* triclinic Ta8ZrNb [P-1]: DFT-LDA (remark: doubtful: it includes the strain energy of another functional's geometry) energy of mixing ΔE_mix (reference states: Ta4Nb and Ta4Zr, both in space group I4/m) 11.42 meV/atom